Computed values

InNbS2 (P63/mmc, hexagonal) by DFT (r2SCAN) => PDOS(EF) of indium 5s orbitals per eV per atom of In 0.038, PDOS(EF) of indium 5p orbitals per eV per atom of In 0.48, PDOS(EF) of niobium 4d orbitals per eV per atom of Nb 0.59, PDOS(EF) of sulfur 3p orbitals per eV per atom of S 0.17
BaNiRhP2 (I-4m2) by DFT (r2SCAN) => PDOS(EF) of barium 5d orbitals per eV per atom of Ba 0.54, PDOS(EF) of nickel 3d orbitals per eV per atom of Ni 0.94, PDOS(EF) of rhodium 4d orbitals per eV per atom of Rh 0.94, PDOS(EF) of phosphorus 3p orbitals per eV per atom of P 0.53